When a 2D sheet of HgPF₆Br is calculated with DFT (PBEsol), the a is 4.533 Å.

When the Ni₃GeSe₄ (100) surface [#121] (13.4 Å film) is calculated with HSE06 hybrid DFT, the density of states within about 0.2 eV of the Fermi energy is 0.458 states/eV per atom.

When the neutral point defect v(Mn) in BaMnIrAs₂ [#119] (25-atom cell, from the pure elements) is calculated with r2SCAN meta-GGA (remark: not the ground state), the defect formation enthalpy ΔHf is 0.92 eV.

When the Nb₃MoCN₂ (100) surface [#71] (10.9 Å film) is calculated with HISS (remark: doubtful: it includes the strain energy of another functional's geometry), the surface energy per unit area is 1.87 J/m².

When the point defect Sb(Se) (site 6 of 6) in HfZrPtSe₆ [#156] (1 in 24) is calculated with PET-MAD-S 1.6 (machine-learned potential) (remark: doubtful: it includes the strain energy of another functional's geometry), the substitutional energy is 0.45 eV.

We ran HSE06 hybrid DFT on LiBa5Nb4O15 [R-3m] and found that its density of states within about 0.4 eV of the Fermi energy is 0.140 states/eV per atom.

We ran MACE-MPA-0 (machine-learned potential) on the point defect Fe(Pt) in L12 Pt₃Ag [#221] (1 in 24) and found that its substitutional energy is -0.42 eV.

We ran DFT (PBEsol) on the neutral point defect v(Ba) (14-fold site) in Ba₃Al₅ [#194] (32-atom cell) and found that its density of states within about 0.4 eV of the Fermi energy is 0.540 states/eV per atom.

When the neutral point defect v(C) in Zr₃C₂ [#166] (35-atom cell) is calculated with rev-vdW-DF2, the density of states within about 0.4 eV of the Fermi energy is 0.606 states/eV per atom.

We ran DFT (PBEsol) on the BaSr₂Mg₂In₂ (11-20) surface [#166] (13.0 Å film) and found that its work function Φ is 3.22 eV.

When the CsRbO (11-20) surface [#160] (10.3 Å film) is calculated with DFT (PBEsol), the electron affinity χ is 1.57 eV.

We ran r2SCAN meta-GGA on Sr₂IrO₃ [#71] and found that its density of states within about 0.2 eV of the Fermi energy is 0.255 states/eV per atom.

We ran r2SCAN meta-GGA on CsTlZn2Sb2 [P-3m1] and found that its mh* (harmonic average over directions) is 0.386 mₑ.

We ran DFT-LDA on Rb₂ZnPo₂ [#72] and found that its theoretical widest band gap in the vicinity of the Fermi level is 1.021 eV and its theoretical HOMO-LUMO gap is 1.021 eV.

When the VB₃ (001) surface [#12] (5.5 Å film) is calculated with HSE06 hybrid DFT, the work function Φ is 4.38 eV.

We ran r2SCAN meta-GGA on the YZrB₄ (11-20) surface [#191] (9.6 Å film) and found that its ⟨dNN⟩ is 2.040 Å, its film thickness t from the outermost nuclear positions is 8.632 Å and its closest atom–atom distance is 1.678 Å.